Li7Nb7O8S6 [P3]
functional: DFT-r2SCAN
heat of formation: -2.1 eV atom⁻¹

ScNi [Cmcm]
functional: DFT-r2SCAN
heat of formation: -0.4 eV atom⁻¹
experiment: ScNi (phase not stated): formation enthalpy -89.3 kJ/mol (298 K, high temperature calorimetry)